Computed values

Calculations on the (110) surface of VRh [P4/mmm] (21.0 Å film) with WC (remark: doubtful: it includes the strain energy of another functional's geometry) yield a surface energy γ of 2.8 J/m^2. Calculations on CaZnPH (11-20) [P63mc, No. 186] (4.0 Å film) with DFT-HSE06 yield a surface energy γ of 0.7 J/m^2.